DFT results

When the 151Eu Mössbauer spectrum of Eu₄KF₁₀ (I4/m) is calculated with r²SCAN, the chemical isomer shift of europium with respect to EuF₃ is -11.3 mm/s, the nuclear quadrupole coupling constant of europium is 4.70 mm/s, the principal EFG component Vzz at the Eu site is 3.74 ×10²¹ V/m² and the quadrupole asymmetry parameter for europium is 0.76.
When the 151Eu Mössbauer spectrum of AgPt₄Eu (F4̄3m) is calculated with r²SCAN, the chemical isomer shift of europium with respect to EuF₃ is -5.6 mm/s and the nuclear quadrupole coupling constant of europium is 0.00 mm/s.
When the 151Eu Mössbauer spectrum of Ba2Eu2BiSbO (I4mm) is calculated with r2SCAN+rVV10, the chemical isomer shift of europium with respect to EuF₃ is -9.3 mm/s, the nuclear quadrupole coupling constant of europium is -24.21 mm/s, the principal EFG component Vzz at the Eu site is -19.3 ×10²¹ V/m² and the quadrupole asymmetry parameter for europium is 0.07.
When the 151Eu Mössbauer spectrum of Eu₂PbS₃ (P3̄m1) is calculated with r2SCAN+rVV10, the chemical isomer shift of europium with respect to EuF₃ is -10.7 mm/s, the nuclear quadrupole coupling constant of europium is 0.85 mm/s, the principal EFG component Vzz at the Eu site is 0.68 ×10²¹ V/m² and the quadrupole asymmetry parameter for europium is 0.00.
When the 151Eu Mössbauer spectrum of EuTcP₂O₈ (C2/m) is calculated with r²SCAN, the chemical isomer shift of europium with respect to EuF₃ is -10.0 mm/s, the nuclear quadrupole coupling constant of europium is -21.30 mm/s, the principal EFG component Vzz at the Eu site is -16.9 ×10²¹ V/m² and the quadrupole asymmetry parameter for europium is 0.68.
When the 151Eu Mössbauer spectrum of EuBa₂SbO₆ (Fm3̄m) is calculated with r²SCAN, the chemical isomer shift of europium with respect to EuF₃ is 2.6 mm/s.
We ran r²SCAN on the 151Eu Mössbauer spectrum of SrEuO(BO3) (Pnma) and found that its chemical isomer shift of europium with respect to EuF₃ is 1.3 mm/s.
When the 151Eu Mössbauer spectrum of SnEu (Cmcm) is calculated with r²SCAN, the chemical isomer shift of europium with respect to EuF₃ is -9.9 mm/s, the nuclear quadrupole coupling constant of europium is -4.06 mm/s, the principal EFG component Vzz at the Eu site is -3.23 ×10²¹ V/m² and the quadrupole asymmetry parameter for europium is 0.08.
When the 151Eu Mössbauer spectrum of K6EuBr8 (Fm-3m) is calculated with r2SCAN+rVV10, the chemical isomer shift of europium with respect to EuF₃ is -13.6 mm/s and the nuclear quadrupole coupling constant of europium is 0.00 mm/s.
We ran r2SCAN+rVV10 on the 151Eu Mössbauer spectrum of Bi₂CdEu (I4/mmm) and found that its chemical isomer shift of europium with respect to EuF₃ is -11.0 mm/s, its nuclear quadrupole coupling constant of europium is 3.54 mm/s, its principal EFG component Vzz at the Eu site is 2.81 ×10²¹ V/m² and its quadrupole asymmetry parameter for europium is 0.00.
When the 151Eu Mössbauer spectrum of Pt₂EuH₆ (P4/mmm) is calculated with r²SCAN, the chemical isomer shift of europium with respect to EuF₃ is -9.5 mm/s, the nuclear quadrupole coupling constant of europium is -3.74 mm/s, the principal EFG component Vzz at the Eu site is -2.98 ×10²¹ V/m² and the quadrupole asymmetry parameter for europium is 0.00.
We ran r²SCAN on the 151Eu Mössbauer spectrum of Eu₃Sb₅O₁₂ (I4̄3m) and found that its chemical isomer shift of europium with respect to EuF₃ is 1.2 mm/s.
When the 151Eu Mössbauer spectrum of EuCd11 (I41/amd) is calculated with r²SCAN, the chemical isomer shift of europium with respect to EuF₃ is -13.1 mm/s, the nuclear quadrupole coupling constant of europium is -1.29 mm/s, the principal EFG component Vzz at the Eu site is -1.03 ×10²¹ V/m² and the quadrupole asymmetry parameter for europium is 0.00.
We ran r²SCAN on the 151Eu Mössbauer spectrum of V₂EuO₆ (C2/m) and found that its chemical isomer shift of europium with respect to EuF₃ is -5.5 mm/s.
We ran r²SCAN on the 151Eu Mössbauer spectrum of In₂AuEu (Cmcm) and found that its chemical isomer shift of europium with respect to EuF₃ is -9.7 mm/s, its nuclear quadrupole coupling constant of europium is 11.58 mm/s, its principal EFG component Vzz at the Eu site is 9.21 ×10²¹ V/m² and its quadrupole asymmetry parameter for europium is 0.58.
When the 151Eu Mössbauer spectrum of PdEuGe₃ (I4mm) is calculated with r²SCAN, the chemical isomer shift of europium with respect to EuF₃ is -10.9 mm/s, the nuclear quadrupole coupling constant of europium is 2.05 mm/s, the principal EFG component Vzz at the Eu site is 1.63 ×10²¹ V/m² and the quadrupole asymmetry parameter for europium is 0.00.
When the 151Eu Mössbauer spectrum of EuLiCs₂Br₆ (Fm3̄m) is calculated with r2SCAN+rVV10, the chemical isomer shift of europium with respect to EuF₃ is -1.2 mm/s.
We ran r2SCAN+rVV10 on the 151Eu Mössbauer spectrum of BiEuSb (Cmcm) and found that its chemical isomer shift of europium with respect to EuF₃ is -10.1 mm/s, its nuclear quadrupole coupling constant of europium is 2.60 mm/s, its principal EFG component Vzz at the Eu site is 2.07 ×10²¹ V/m² and its quadrupole asymmetry parameter for europium is 0.77.
We ran r2SCAN+rVV10 on the 151Eu Mössbauer spectrum of SnEuI₄ (P2/m) and found that its chemical isomer shift of europium with respect to EuF₃ is -13.1 mm/s, its nuclear quadrupole coupling constant of europium is -1.53 mm/s, its principal EFG component Vzz at the Eu site is -1.21 ×10²¹ V/m² and its quadrupole asymmetry parameter for europium is 0.87.
When the 151Eu Mössbauer spectrum of EuZn2Si2 (I4/mmm) is calculated with r²SCAN, the chemical isomer shift of europium with respect to EuF₃ is -10.3 mm/s, the nuclear quadrupole coupling constant of europium is 5.56 mm/s, the principal EFG component Vzz at the Eu site is 4.43 ×10²¹ V/m² and the quadrupole asymmetry parameter for europium is 0.00.
We ran r²SCAN on the 151Eu Mössbauer spectrum of EuAgP (P63/mmc) and found that its chemical isomer shift of europium with respect to EuF₃ is -10.9 mm/s, its nuclear quadrupole coupling constant of europium is -0.50 mm/s, its principal EFG component Vzz at the Eu site is -0.40 ×10²¹ V/m² and its quadrupole asymmetry parameter for europium is 0.00.
We ran r²SCAN on the 151Eu Mössbauer spectrum of Sc₂EuO₄ (Fd3̄m) and found that its chemical isomer shift of europium with respect to EuF₃ is -8.0 mm/s and its nuclear quadrupole coupling constant of europium is 0.00 mm/s.
When the 151Eu Mössbauer spectrum of Ba3EuPa2O9 (C2) is calculated with r²SCAN, the chemical isomer shift of europium with respect to EuF₃ is -9.0 mm/s, the nuclear quadrupole coupling constant of europium is -9.39 mm/s, the principal EFG component Vzz at the Eu site is -7.47 ×10²¹ V/m² and the quadrupole asymmetry parameter for europium is 0.83.
We ran r²SCAN on the 151Eu Mössbauer spectrum of V₂Eu₂O₇ (C2/m) and found that its chemical isomer shift of europium with respect to EuF₃ is -8.4 mm/s.
We ran r2SCAN+rVV10 on the 151Eu Mössbauer spectrum of CsEuAg2Te4 (P4mm) and found that its chemical isomer shift of europium with respect to EuF₃ is -11.2 mm/s, its nuclear quadrupole coupling constant of europium is 2.86 mm/s, its principal EFG component Vzz at the Eu site is 2.28 ×10²¹ V/m² and its quadrupole asymmetry parameter for europium is 0.00.
When the 151Eu Mössbauer spectrum of ZnEu₂Si₂O₇ (P4̄2₁m) is calculated with r²SCAN, the chemical isomer shift of europium with respect to EuF₃ is -14.2 mm/s, the nuclear quadrupole coupling constant of europium is -14.87 mm/s, the principal EFG component Vzz at the Eu site is -11.8 ×10²¹ V/m² and the quadrupole asymmetry parameter for europium is 0.03.
We ran r²SCAN on the 151Eu Mössbauer spectrum of BeGd₂EuO₅ (P2₁/c) and found that its chemical isomer shift of europium with respect to EuF₃ is -11.7 mm/s, its nuclear quadrupole coupling constant of europium is 10.72 mm/s, its principal EFG component Vzz at the Eu site is 8.53 ×10²¹ V/m² and its quadrupole asymmetry parameter for europium is 0.17.
When the 151Eu Mössbauer spectrum of A-type Eu₂O₃ (P3̄m1) is calculated with r²SCAN, the chemical isomer shift of europium with respect to EuF₃ is 1.6 mm/s.
When the 151Eu Mössbauer spectrum of rock-salt EuSe is calculated with r2SCAN+rVV10, the chemical isomer shift of europium with respect to EuF₃ is -11.1 mm/s and the nuclear quadrupole coupling constant of europium is 0.00 mm/s.
When the 151Eu Mössbauer spectrum of EuTiV2O8 (C2) is calculated with r²SCAN, the chemical isomer shift of europium with respect to EuF₃ is -9.8 mm/s, the nuclear quadrupole coupling constant of europium is 21.05 mm/s, the principal EFG component Vzz at the Eu site is 16.7 ×10²¹ V/m² and the quadrupole asymmetry parameter for europium is 0.92.
We ran r2SCAN+rVV10 on the 151Eu Mössbauer spectrum of C₉H₆EuN₃O₇ (P1̄) and found that its chemical isomer shift of europium with respect to EuF₃ is 0.3 mm/s.
We ran r2SCAN+rVV10 on the 151Eu Mössbauer spectrum of In₂EuAs₂ (P6₃/mmc) and found that its chemical isomer shift of europium with respect to EuF₃ is -11.0 mm/s, its nuclear quadrupole coupling constant of europium is 3.63 mm/s, its principal EFG component Vzz at the Eu site is 2.89 ×10²¹ V/m² and its quadrupole asymmetry parameter for europium is 0.00.